## Ra3In2O5F2 [I4/mmm]
r2SCAN shifted to the HSE06 gap results
refractive index at 589 nm (across c): 1.94
refractive index at 589 nm (along c): 1.90

## C8H12N8O5 [P-1]
r2SCAN+rVV10 shifted to the HSE06 gap results
refractive index at 589 nm (at 40° from b): 1.48
refractive index at 589 nm (at 26° from c): 1.88
refractive index at 589 nm (at 48° from a): 1.99

## KCaCd2F8 [Pmmm]
r2SCAN shifted to the HSE06 gap results
refractive index at 589 nm (along a): 1.51
refractive index at 589 nm (along b): 1.61
refractive index at 589 nm (along c): 1.49

## francium americium bromide (FrAmBr6) [R-3m]
r2SCAN+rVV10 shifted to the HSE06 gap results
refractive index at 589 nm (across c): 2.04
refractive index at 589 nm (along c): 2.21

## barium silver telluride (BaAg2Te2) [P-3m1]
r2SCAN+rVV10 shifted to the HSE06 gap results
refractive index at 589 nm (across c): 3.32
refractive index at 589 nm (along c): 3.24

## sodium gallium sulfide (Na4Ga2S5) [P21/c]
r2SCAN shifted to the HSE06 gap results
refractive index at 589 nm (at 32° from c): 2.10
refractive index at 589 nm (along b): 2.12
refractive index at 589 nm (at 33° from a): 2.17

## CaSeF6 [R-3]
r2SCAN shifted to the HSE06 gap results
refractive index at 589 nm (across c): 1.64
refractive index at 589 nm (along c): 1.65

## cesium praseodymium samarium sulfide (Cs2PrSmS4) [P2/m]
r2SCAN+rVV10 shifted to the HSE06 gap results
refractive index at 589 nm (perpendicular to the ab plane): 2.23
refractive index at 589 nm (along b): 2.32
refractive index at 589 nm (along a): 2.33

## MoO2(HPO4)·H2O [P21/m]
r2SCAN+rVV10 shifted to the HSE06 gap results
refractive index at 589 nm (along b): 1.75
refractive index at 589 nm (perpendicular to the bc plane): 1.79
refractive index at 589 nm (along c): 1.90

## CuInCl4 [I-4]
r2SCAN+rVV10 shifted to the HSE06 gap results
refractive index at 589 nm (across c): 1.88
refractive index at 589 nm (along c): 1.93

## barium cerium selenide (Ba3CeSe7) [Imm2]
r2SCAN+rVV10 shifted to the HSE06 gap results
refractive index at 589 nm (along a): 3.58
refractive index at 589 nm (along b): 3.66
refractive index at 589 nm (along c): 2.99

## C8H9I3O2Te [P-1]
r2SCAN+rVV10 shifted to the HSE06 gap results
refractive index at 589 nm (at 28° from a): 2.01
refractive index at 589 nm (perpendicular to the ac plane): 2.64
refractive index at 589 nm (at 16° from c): 3.38

## C20H30N4O10 [P-1]
r2SCAN+rVV10 shifted to the HSE06 gap results
refractive index at 589 nm (nearly perpendicular to the bc plane): 1.54
refractive index at 589 nm (at 12° from c): 1.70
refractive index at 589 nm (at 18° from b): 1.82

## Na2Se2O7 [P-1]
r2SCAN shifted to the HSE06 gap results
refractive index at 589 nm (at 19° from a): 1.68
refractive index at 589 nm (at 28° from b): 1.69
refractive index at 589 nm (nearly perpendicular to the ab plane): 1.70

## CsRb2NpO5 [Immm]
r2SCAN shifted to the HSE06 gap + spin-orbit coupling results
refractive index at 589 nm (along a): 1.92
refractive index at 589 nm (along b): 1.89
refractive index at 589 nm (along c): 1.91

## germanium(IV) oxide [Fddd]
r2SCAN shifted to the HSE06 gap results
refractive index at 589 nm (along a): 1.58
refractive index at 589 nm (along b): 1.60
refractive index at 589 nm (along c): 1.58
experiment: GeO2 (α-quartz type, P3121): refractive index 1.695 (in the basal plane), refractive index 1.735 (along c)

## gallium sesquitelluride [C2/m]
r2SCAN+rVV10 shifted to the HSE06 gap results
refractive index at 589 nm (nearly perpendicular to the bc plane): 3.26
refractive index at 589 nm (along b): 3.81
refractive index at 589 nm (at 4° from c): 4.09

## K2Cr2O7 [C2/c]
r2SCAN shifted to the HSE06 gap results
refractive index at 589 nm (at 33° from a): 1.93
refractive index at 589 nm (along b): 1.98
refractive index at 589 nm (at 31° from c): 2.02
experiment: K2Cr2O7 (P-1): refractive index 1.738 (at 589 nm, biaxial crystal)

## La2AgP2O [C2/m]
r2SCAN shifted to the HSE06 gap results
refractive index at 589 nm (at 23° from c): 3.71
refractive index at 589 nm (at 18° from a): 3.93
refractive index at 589 nm (along b): 3.93

## yttrium americium fluoride (Y2AmF8) [C2/m]
r2SCAN shifted to the HSE06 gap results
refractive index at 589 nm (at 6° from c): 1.66
refractive index at 589 nm (nearly perpendicular to the bc plane): 1.67
refractive index at 589 nm (along b): 1.67

## AgClF [C2/c]
r2SCAN shifted to the HSE06 gap results
refractive index at 589 nm (along b): 1.88
refractive index at 589 nm (along a): 2.27
refractive index at 589 nm (perpendicular to the ab plane): 2.70

## KPtPaS3 [Cmcm]
r2SCAN shifted to the HSE06 gap results
refractive index at 589 nm (along a): 3.25
refractive index at 589 nm (along b): 2.72
refractive index at 589 nm (along c): 4.93

## β-mercury diiodate
r2SCAN+rVV10 shifted to the HSE06 gap results
refractive index at 589 nm (at 33° from a): 2.13
refractive index at 589 nm (at 46° from c): 2.16
refractive index at 589 nm (along b): 2.21

## KNa2SbF6 [R3]
r2SCAN shifted to the HSE06 gap results
refractive index at 589 nm (across c): 1.55
refractive index at 589 nm (along c): 1.51

## rubidium praseodymium bismuth sulfide (Rb4Pr3BiS8) [R-3m]
r2SCAN+rVV10 shifted to the HSE06 gap results
refractive index at 589 nm (across c): 2.46
refractive index at 589 nm (along c): 2.28

## LaMoO5 [P21/c]
r2SCAN shifted to the HSE06 gap results
refractive index at 589 nm (at 10° from a): 1.98
refractive index at 589 nm (along b): 1.99
refractive index at 589 nm (at 15° from c): 2.01

## Hg3O2Cl2 [P21/c]
r2SCAN shifted to the HSE06 gap results
refractive index at 589 nm (at 9° from a): 2.45
refractive index at 589 nm (nearly perpendicular to the ab plane): 2.49
refractive index at 589 nm (along b): 2.50

## lead uranium tantalum sulfide (PbUTaS6) [P-31c]
r2SCAN+rVV10 shifted to the HSE06 gap results
refractive index at 589 nm (across c): 4.10
refractive index at 589 nm (along c): 4.28

## K2ReOBr5 [I4mm]
r2SCAN+rVV10 shifted to the HSE06 gap results
refractive index at 589 nm (across c): 2.02
refractive index at 589 nm (along c): 2.10

## cesium titanium selenide (Cs2TiSe3) [Cmcm]
r2SCAN+rVV10 shifted to the HSE06 gap results
refractive index at 589 nm (along a): 2.40
refractive index at 589 nm (along b): 2.53
refractive index at 589 nm (along c): 1.90

## Fr3Rb2AtO6 [C2/m]
r2SCAN shifted to the HSE06 gap results
refractive index at 589 nm (at 4° from a): 1.91
refractive index at 589 nm (along b): 1.93
refractive index at 589 nm (nearly perpendicular to the ab plane): 1.95

## Mn3Fe2Ti(PO4)6 [P1]
r2SCAN+U shifted to the HSE06 gap results
refractive index at 589 nm (at 5° from b): 2.00
refractive index at 589 nm (at 6° from a): 2.05
refractive index at 589 nm (nearly perpendicular to the ab plane): 2.23